DFT results

crystal, space group, method, remark, maximum atom-resolved spin moment [μ_B]
Y3RuO7, C2221, r2SCAN, not the ground state, 1.783